First-principles data

crystal & space group & case & method & remark & result \\
\hline
rock-salt GaTe & Fm-3m, #225 & N atom occupying a Te lattice site, substituted fraction x = 1/16 & HSE06 hybrid DFT & - & density of states within about 0.4 eV of the Fermi level 0.331 states/eV per atom \\
TiCl2 & R3m & sheet, 1 layer & TASK & - & ionization energy 4.24 eV \\
AsP2Sb3Sc6 & C2/m, #12 & - & optB88-vdW & - & density of states within about 0.4 eV of the Fermi level 0.245 states/eV per atom \\
titanium tungsten oxide (TiWO3) & C2/m, #12 & (100)-oriented surface, 10.4-Å-thick slab & r2SCAN meta-GGA & - & work function 4.03 eV \\
InGa2AlP4 & P3m1 & (11-20) surface, 3.9 Å film & HISS & doubtful: it includes the strain energy of another functional's geometry & surface energy 0.65 J/m² \\
Pd3PtZnCd & I4/mmm & - & HSE06 hybrid DFT & - & formation energy -0.43 eV per atom \\
AgCl4F2FrSn & C2, #5 & - & DFT (PBEsol) & - & static dielectric constant 6.2 \\
intermetallic La2Rh2Au & Cmmm, #65 & - & MACE-MPA-0 (machine-learned potential) & - & bulk modulus 77 GPa \\